Computed values

compound; symmetry; method; remark; ΔH_f [eV/atom]
orthorhombic VFeRhPt; Pmmm; PET-OMat-S (machine-learned potential); -; -0.4
Ti4NbWAl6; C2/m; optB86b-vdW; doubtful: it includes the strain energy of another functional's geometry; -0.3
2H-VTe2; -; SCAN; doubtful: it includes the strain energy of another functional's geometry; -0.4
orthorhombic Ti3V3Mo2WCo3; Imm2; SevenNet-0 (machine-learned potential); -; -0.2
RhAgCu4; F-43m; PET-MAD-S 1.6 (machine-learned potential); -; 0.1
orthorhombic Fr2S3; Cmc2_1; LDA+SOC; doubtful: it includes the strain energy of another functional's geometry; -0.9
K2Au2ICl3; Cm; r²SCAN; -; -1.2
monoclinic TiMo2Zr6N3; C2/m; WC; doubtful: it includes the strain energy of another functional's geometry; -0.9